Crystal, Space group, System, Functional, Result
Sr2Ag4SbAs3, P-4m2, -, r2SCAN+SOC, DOS near E_F (about ±0.4 eV) 0.233 states/eV per atom
Rb6Zr3S2F16, P1, middle impurity pair, HSE06, calculated largest eigenvalue gap in the neighborhood of the Fermi level 3.971 eV; calculated highest occupied to lowest unoccupied eigenvalue gap 3.971 eV